Simulation summary

r²SCAN+U predicts that BaMgVF6 (P-31c, trigonal) has a 5p-projected electron count per Ba site in the occupied bands of 5.9, a barium 5p band centre (filled states only, valence band top at zero) of -13.22 eV, a 3d-projected electron count per V site in the occupied bands of 3.4, a vanadium 3d band centre (filled states only, valence band top at zero) of -0.77 eV, a 2p-projected electron count per F site in the occupied bands of 5.7 and a fluorine 2p band centre (filled states only, valence band top at zero) of -6.17 eV.

r²SCAN predicts that SrPd3S4 (Pm-3n, cubic) has a 4d-projected electron count per Pd site in the occupied bands of 8.9, a DOS-weighted average of E − EF over occupied Pd 4d states of -2.40 eV, a 3p-projected electron count per S site in the occupied bands of 4.7 and a DOS-weighted average of E − EF over occupied S 3p states of -2.93 eV.

r²SCAN predicts that Sr3In2O6 (I4/mmm) has a 5s-projected electron count per In site in the occupied bands of 0.6, an indium 5s band centre (filled states only, valence band top at zero) of -5.18 eV, a 5p-projected electron count per In site in the occupied bands of 0.8, an indium 5p band centre (filled states only, valence band top at zero) of -2.95 eV, a 2p-projected electron count per O site in the occupied bands of 5.2 and an oxygen 2p band centre (filled states only, valence band top at zero) of -1.76 eV.

r²SCAN predicts that Ba2PtCuZn6 (R-3m, rhombohedral) has a 5p-projected electron count per Ba site in the occupied bands of 6.0, a DOS-weighted average of E − EF over occupied Ba 5p states of -14.09 eV, a 5d-projected electron count per Pt site in the occupied bands of 9.4, a DOS-weighted average of E − EF over occupied Pt 5d states of -3.58 eV, a 3d-projected electron count per Cu site in the occupied bands of 9.8 and a DOS-weighted average of E − EF over occupied Cu 3d states of -3.28 eV.

r²SCAN+rVV10 gives (C4H6O4)(CH4N2S)2 (P-1, triclinic) a 2p-projected electron count per N site in the occupied bands of 4.1, a nitrogen 2p band centre (filled states only, valence band top at zero) of -5.58 eV, a 3p-projected electron count per S site in the occupied bands of 4.5 and a sulfur 3p band centre (filled states only, valence band top at zero) of -1.01 eV.

r²SCAN+U gives BiCoPdO6 (P-31c, trigonal) a 4d-projected electron count per Pd site in the occupied bands of 7.8, a DOS-weighted average of E − EF over occupied Pd 4d states of -4.09 eV, a 2p-projected electron count per O site in the occupied bands of 4.9 and a DOS-weighted average of E − EF over occupied O 2p states of -3.23 eV.

r²SCAN+rVV10 gives cesium monoantimonide (P2_12_12_1, orthorhombic) a 5p-projected electron count per Cs site in the occupied bands of 6.0, a cesium 5p band centre (filled states only, valence band top at zero) of -9.65 eV, a 5s-projected electron count per Sb site in the occupied bands of 1.7, an antimony 5s band centre (filled states only, valence band top at zero) of -8.64 eV, a 5p-projected electron count per Sb site in the occupied bands of 3.9 and an antimony 5p band centre (filled states only, valence band top at zero) of -1.76 eV.

r²SCAN gives perovskite NdRhO3 (Pnma) a 5d-projected electron count per Nd site in the occupied bands of 1.2, a neodymium 5d band centre (filled states only, valence band top at zero) of -4.43 eV, a 4d-projected electron count per Rh site in the occupied bands of 7.3, a rhodium 4d band centre (filled states only, valence band top at zero) of -2.76 eV, a 2p-projected electron count per O site in the occupied bands of 4.9 and an oxygen 2p band centre (filled states only, valence band top at zero) of -4.03 eV.

r²SCAN predicts that NiRh4Ir (Cmc2_1, orthorhombic) has a 3d-projected electron count per Ni site in the occupied bands of 8.7, a DOS-weighted average of E − EF over occupied Ni 3d states of -2.17 eV, a 4d-projected electron count per Rh site in the occupied bands of 8.2, a DOS-weighted average of E − EF over occupied Rh 4d states of -3.12 eV, a 5d-projected electron count per Ir site in the occupied bands of 7.8 and a DOS-weighted average of E − EF over occupied Ir 5d states of -3.72 eV.

r²SCAN gives La3Co2Si3 (P21/m) a 3p-projected electron count per Si site in the occupied bands of 2.9 and a DOS-weighted average of E − EF over occupied Si 3p states of -2.53 eV.

r²SCAN gives Sr2CuAuAs2 (P-6m2, hexagonal) a 3d-projected electron count per Cu site in the occupied bands of 9.8, a DOS-weighted average of E − EF over occupied Cu 3d states of -3.44 eV, a 5d-projected electron count per Au site in the occupied bands of 9.6, a DOS-weighted average of E − EF over occupied Au 5d states of -5.62 eV, a 4s-projected electron count per As site in the occupied bands of 1.8 and a DOS-weighted average of E − EF over occupied As 4s states of -11.70 eV.

r²SCAN predicts that HoAl3(BO3)4 (R32) has a 2p-projected electron count per O site in the occupied bands of 5.0 and an oxygen 2p band centre (filled states only, valence band top at zero) of -2.97 eV.